According to rev-vdW-DF2//r²SCAN+rVV10, the reaction Ru(EtCp)2 → Ru(EtCp)* + EtCp* (Ru(EtCp)2 = bis(ethylcyclopentadienyl)ruthenium) on bare TiC(100) (1.21 nm² cell) (remark: r2SCAN+rVV10 missed its lab check on barriers; a structure isn't fully relaxed; crowded by its periodic images) has an activation barrier (from the adsorbed state) of 2.09 eV and a transition-state energy (relative to the separated reactants) of 1.24 eV.
At the transition-state theory on HSE06-D3(BJ)//r²SCAN+rVV10 level, HfCl4 adsorbed on a full inhibitor layer of aniline (bound by aniline + OH* → C6H6N* + H2O; 4.2 per nm²), less one molecule per cell, on amorphous HfO2 with 6.7 OH/nm² (1.19 nm² surface unit cell) (remark: not checked against measurements; it binds more strongly between the inhibitors; one patch of a glass that a learned potential made; rates may be too high at low temperature; with estimated vibrations) shows a Arrhenius activation energy of molecular desorption (250 °C) of 0.96 eV, a log10 of the rate constant of molecular desorption in s⁻¹ (150 °C) of 6.8, a log10 of the rate constant of molecular desorption in s⁻¹ (250 °C) of 9.0 and a log10 of the rate constant of molecular desorption in s⁻¹ (350 °C) of 10.4.
At the optB88-vdW//r²SCAN+rVV10 level, the reaction [C6H6N]* + HfCl4 → Cl* + [C6H6N]HfCl3 at a full inhibitor layer of aniline (bound by aniline → C6H6N* + H*; 2.7 per nm²), less one molecule per cell, on bare amorphous Al2O3 substrate (1.11 nm² surface unit cell) (remark: not checked against measurements; from a constrained structure, not a true saddle; one patch of a glass that a learned potential made; the products lie above the transition state) shows a transition-state energy (relative to the separated reactants) of -0.21 eV.
At the transition-state theory on rev-vdW-DF2//r²SCAN+rVV10 level, the reaction Mo(cht)(CO)3 → Mo(cht)(CO)2* + CO* (and then CO leaves to the gas; Mo(cht)(CO)3 = tricarbonyl(cycloheptatriene)molybdenum) at a full inhibitor layer of acetylacetone (enol) (bound by Hacac → C5H7O2* + ½ H2; 3.4 per nm²), less one molecule per cell, on bare TiN(100) (1.78 nm² cell, gas at 10 Pa) (remark: not checked against measurements; a spectator ligand has slipped on or left its metal; with estimated vibrations) shows a log10 of the net rate per site in s⁻¹, ignoring competing reactions (150 °C) of -15.3, a log10 of the net rate per site in s⁻¹, ignoring competing reactions (250 °C) of -12.8 and a log10 of the net rate per site in s⁻¹, ignoring competing reactions (350 °C) of -11.2.